DFT-r2SCAN predicts that cubic cuprous iodide (space group F-43m, No. 216) ([111] tensile deformation with full transverse and shear relaxation) has a stored elastic energy at 1% elongation of 0.5 meV/atom, a stored elastic energy at 2.5% elongation of 3.0 meV/atom, a stored elastic energy at 5% elongation of 12.0 meV/atom, a stored elastic energy at 7.5% elongation of 26.7 meV/atom, a stored elastic energy at 10% elongation of 46.3 meV/atom and a stored elastic energy at 12.5% elongation of 70.8 meV/atom.